formula	space group	case	functional	remark	result
CuIn2PSe2	I-4m2	-	WC	without LO-TO splitting	top optical phonon 310 cm⁻¹
PtNiGeSi	Pmm2	-	SOGGA	-	lowest optical phonon at the zone centre (negative if imaginary) 133.6 cm⁻¹
Ca3S2Te	P-3m1	-	TASK	-	mean electron mass 0.42 electron masses
ZrAg3	P63/mmc	-	r2SCAN-L	-	energy of formation 0.1 eV per atom
In2AlPAs2	P3m1	-	DFT (PBEsol)	-	lowest optical phonon at the zone centre (negative if imaginary) 44.48 cm⁻¹; mean lattice thermal conductivity at 300 K 20.93 W/(m K); lattice thermal conductivity across the c axis at 300 K 22.85 W/(m K); lattice thermal conductivity along the c axis at 300 K 17.08 W/(m K); mean lattice thermal conductivity at 300 K with a single isotope of each element 20.98 W/(m K)
Rb2HOCl	P21/m	-	r2SCAN+D3(BJ)-ATM	-	highest zone-centre vibration of the computed cell 3774 cm⁻¹
intermetallic Ta4Mo5	P-3m1	-	AM05	-	energy of formation -0.2 eV per atom
intermetallic Ti4NbWAl6	C2/m	-	r2SCAN meta-GGA	-	density 5.484 g/cm³; mean distance to the nearest neighbour 2.767 Å; lattice constant a 7.901 Å; lattice constant b 8.197 Å; lattice constant c 6.215 Å; β of the conventional cell 108.5 °
PtTeBr2	P21/m	lattice parameters set to PtTeCl2 values	rVV10	-	lowest optical phonon at the zone centre (negative if imaginary) 41.92 cm⁻¹
Pt2Mo-type MoNi2	Immm	-4.5% biaxial strain in the (001) plane	DFT (PBEsol)	-	density of states within about 0.2 eV of the Fermi level 0.642 states/eV per atom; mean Fermi velocity 4.081 10⁵ m/s; energy relative to the unstrained cell 72.65 meV/atom; mean in-plane stress, positive in tension -21.67 GPa
Ba2MgF6	I4/mmm	+1.5% biaxial strain in the (001) plane	PBEsol+D3	-	energy relative to the unstrained cell 2.414 meV/atom; mean in-plane stress, positive in tension 1.679 GPa
intermetallic IrRhZnAl	F-43m	-2.4% (110) biaxial strain	PBEsol+DMFT	-	largest lasting moment of a d shell in the paramagnet 0.000 μB; largest instantaneous moment of a d shell 1.093 μB; mass enhancement of the quasiparticles 1.041